DFT results

r2SCAN predicts that interstitial F in WO3 (P21/c) has a F–W nearest-neighbour bond length for charge +2 of 2.03 Å, a F–W nearest-neighbour bond length for charge +1 of 2.08 Å and a F–W nearest-neighbour bond length for charge -1 of 1.94 Å. DD-RSH-CAM gives the F<sub>S</sub> defect in 2H-WS<sub>2</sub> a F–W nearest-neighbour bond length for charge +1 of 2.20 Å, a Δr(F) from the lattice site, q = +1 of 0.33 Å, a F–W nearest-neighbour bond length for charge 0 of 2.13 Å, a Δr(F) from the lattice site, q = 0 of 0.40 Å, a F–W nearest-neighbour bond length for charge -1 of 2.14 Å and a Δr(F) from the lattice site, q = -1 of 0.55 Å.